Calculated properties

* D019 Ir<sub>3</sub>W in P6<sub>3</sub>/mmc, Ti-for-Ir substitution, 1 in 18: HSE06 hybrid DFT substitution energy -0.5 eV
* tetragonal BiPd<sub>5</sub>Se<sub>2</sub> in I4/mmm, 2D slab, 1 layer: rVV10 formation energy -0.1 eV/atom
* orthorhombic Al<sub>2</sub>CuPd<sub>6</sub> in Fmmm, (001) facet, 12.1 Å film: r2SCAN+D3(BJ) density of states within about 0.2 eV of the Fermi level 0.280 states/eV per atom
* tetragonal AuGeP<sub>2</sub> in I-42d, (110) facet, 9.8 Å film: TASK work function 5.1 eV
* orthorhombic ordered Zr<sub>0.75</sub>Ti<sub>0.25</sub>O<sub>2</sub> in Cmmm, (100) facet, 10.1 Å film: r2SCAN+D3(BJ)-ATM electron affinity 4.7 eV
* tetragonal ordered Cd<sub>0.25</sub>Zn<sub>0.75</sub>S<sub>0.5</sub>Se<sub>0.5</sub> in P-4m2, P-for-S substitution, 1 in 8: PET-OMAD-S (machine-learned potential) substitution energy 1.9 eV
* tetragonal Bi<sub>8</sub>Ca<sub>4</sub>Ni<sub>3</sub> in P-4m2, neutral Ni vacancy (site 3 of 3), 30-atom cell, from the pure elements: MACE-MPA-0 (machine-learned potential) formation energy 0.5 eV
* monoclinic BiGaSb<sub>2</sub>Te<sub>6</sub> in Cm: rVV10 (remark: doubtful: the average over energy may be far from the value at the Fermi level itself, and can even change the other way) density of states within about 0.4 eV of the Fermi level 0.350 states/eV per atom
* tetragonal AlCuGa<sub>2</sub>Sr in I-4m2, (100) facet, 8.4 Å film: HSE06 hybrid DFT calculated band gap 0.0 eV
* cubic Cu<sub>3</sub>LiMnSe<sub>4</sub> in P-43m, Cr-for-Mn substitution, 1 in 4: r2SCAN meta-GGA lattice constant a 5.675 Å, mean distance from the doped site to its 4 nearest neighbours 2.327 Å, change in volume per atom 0.044 %
* tetragonal ordered La<sub>2</sub>Zn<sub>0.5</sub>Cd<sub>0.5</sub>As<sub>4</sub> in I-42m: r2SCAN-L density of states within about 0.4 eV of the Fermi level 0.256 states/eV per atom
* K3Pt2O4 in Cmcm, neutral Pt vacancy (site 2 of 2), 36-atom cell: GGA-PBEsol density of states within about 0.4 eV of the Fermi level 0.668 states/eV per atom
* hexagonal AlN<sub>3</sub>Ti<sub>4</sub> in P6<sub>3</sub>/mmc: DFT-LDA formation energy -1.8 eV/atom
* orthorhombic GaIrY in Pnma, Ti-for-Y substitution, 1 in 8: r2SCAN meta-GGA density of states within about 0.4 eV of the Fermi level 0.533 states/eV per atom
* monoclinic MnSe<sub>4</sub>Sn in C2/m, 2D slab, 1 layer: rVV10 cleavage energy 0.4 J/m2
* Sr2InNbO6 in P21/c, Zr substituting for Nb, 1 in 4: HSE06 hybrid DFT (remark: doubtful: it includes the strain energy of another functional's geometry) substitution energy 1.7 eV
* Co3Ga4 in R-3m: DFT-LDA density of states within about 0.2 eV of the Fermi level 0.712 states/eV per atom
* trigonal Ge<sub>4</sub>Ir in P3<sub>1</sub>21, Re-for-Ge substitution (site 2 of 3), 1 in 24: SCAN+rVV10 density of states within about 0.4 eV of the Fermi level 0.307 states/eV per atom
* cubic AuCo<sub>3</sub>N in Pm-3m: r2SCAN meta-GGA volume 11 Å³/atom
* D024 Pt<sub>3</sub>Ti in P6<sub>3</sub>/mmc: vdW-DF3-opt1 density of states within about 0.4 eV of the Fermi level 0.567 states/eV per atom
* tetragonal CoFe<sub>2</sub>Ni<sub>2</sub>Pt in P4mm, (110) facet, 5.5 Å film: HSE06 hybrid DFT (remark: doubtful: it includes the strain energy of another functional's geometry) surface energy 1.8 J/m2
* rhombohedral AlBa<sub>2</sub>Zn in R3m, Ge-for-Al substitution, 1 in 7: r2SCAN meta-GGA lattice constant a 4.537 Å, lattice constant c 27.48 Å, mean distance from the doped site to its 3 nearest neighbours 2.630 Å, change in volume per atom -0.833 %
* tetragonal Au<sub>3</sub>Ca<sub>2</sub>Ga<sub>4</sub>In in P-4m2, neutral Ca-on-Au antisite defect (5-fold site), 30-atom cell, from the pure elements: vdW-DF (remark: doubtful: it includes the strain energy of another functional's geometry) formation energy 2.4 eV
* orthorhombic Cl<sub>4</sub>Cu<sub>2</sub>KTl in I222, (010) facet, 18.4 Å film: GGA-PBEsol ionization potential 5.8 eV
* Ti2VSi2 in P4/mbm: mBEEF formation energy -0.7 eV/atom
* Cu<sub>2</sub>Sb<sub>2</sub>Se<sub>5</sub>, neutral Se vacancy (next to 2 Cu) in a sheet, 36-atom cell: HISS work function 6.1 eV
* monoclinic Au<sub>2</sub>Pd<sub>5</sub>Zn<sub>2</sub> in C2/m, (100) facet, 11.2 Å film: vdW-DF3-opt1 density of states within about 0.2 eV of the Fermi level 0.529 states/eV per atom
* CaCu4SbAs in Cmmm: MS0 (remark: doubtful: it includes the strain energy of another functional's geometry) energy of mixing from CaCu4Sb2 and CaCu4As2 in the P42/mnm structure 11.18 meV/atom
* tetragonal Hf<sub>5</sub>NiRu<sub>4</sub> in P4/mmm: MACE-MPA-0 (machine-learned potential) elastic constant C44 59.30 GPa, Poisson's ratio (Hill average) 0.325, longitudinal speed of sound in a polycrystal 4.485 km/s, transverse speed of sound in a polycrystal 2.285 km/s, elastic Debye temperature 297.2 K
* tetragonal As<sub>4</sub>CaCu<sub>8</sub> in I4/m: SevenNet-0 (machine-learned potential) shear modulus (Hill average) 13.70 GPa, Young's modulus (Hill average) 38.43 GPa, elastic constant C11 76.35 GPa, elastic constant C12 60.46 GPa, elastic constant C13 54.14 GPa, elastic constant C33 100.5 GPa
* MgNi2In in P4/mmm, neutral Ni vacancy, 32-atom cell, from the pure elements: MACE-MPA-0 (machine-learned potential) formation energy 0.2 eV
* RbKSc2As2O in I4mm, (100) surface, 6.5 Å film: GGA-PBEsol work function 3.0 eV